First-principles data

compound  symmetry  functional  remark  computed onset above band gap [eV]  onset of direct absorption at 10 per μm [eV]  direct absorption at 589 nm [per μm]  efficiency of an ideal solar cell 0.5 μm thick by direct absorption [%]
LaAsS3  Pna2_1  r²SCAN shifted to the HSE06 gap  -  0.10  2.55  2.9  23.2
LaZnBiO  P4/nmm  r²SCAN shifted to the HSE06 gap  -  1.30  2.04  11  5.1
DyPaSe4  C2/m  r²SCAN+rVV10 shifted to the HSE06 gap  4f levels left out  0.35  2.75  0.027  15.1
As2Se2S  C2/m  r²SCAN+rVV10 shifted to the HSE06 gap  -  0.19  1.74  24  26.6
Rb2K2ZnSb2  R-3m  r²SCAN+rVV10 shifted to the HSE06 gap  -  0.65  2.47  1.2  15.5
ScNbPd2Sn2  Pmn2_1  r²SCAN shifted to the HSE06 gap  -  0.61  1.39  64  12.1
BiAuO2  P6_3/mmc  r²SCAN shifted to the HSE06 gap  -  1.35  3.27  0.00  3.6
Cs3Rb3Te2Se4  P-62m  r²SCAN+rVV10 shifted to the HSE06 gap  -  1.89  3.37  0.50  7.4
Sr2CaBiP  P4/mmm  r²SCAN+rVV10 shifted to the HSE06 gap  -  0.15  1.38  27  5.1
MnNb(PO4)2  P2_1/m  r²SCAN+U shifted to the HSE06 gap  -  0.05  5.40  0.60  14.8
Pr2SnI2  P-3m1  r²SCAN+rVV10 shifted to the HSE06 gap  4f levels left out  0.39  0.65  17  1.0
MgSn2Te4  C2/m  r²SCAN+rVV10 shifted to the HSE06 gap  -  0.39  0.88  39  2.7
Bi11Co2O20  P1  r²SCAN+U shifted to the HSE06 gap  -  0.10  3.26  0.00  15.8
Sr2UO4  Pbam  r²SCAN+U shifted to the HSE06 gap  -  0.16  3.18  0.00  13.5
As2TeSeI2  Pm  r²SCAN+rVV10 shifted to the HSE06 gap  -  0.08  1.91  24  28.6
Ga2VI8  C2/m  r²SCAN+U+rVV10 shifted to the HSE06 gap  -  0.49  3.67  0.00  5.1